Calculated properties

PBE0 gives Hg2Zn3Te2SSe2 [Cm, monoclinic] (remark: doubtful: it includes the strain energy of another functional's geometry) an energy of mixing from Hg2Zn3S3Se2 and Hg2Zn3Te3Se2 in the R3m structure of 18.04 meV/atom.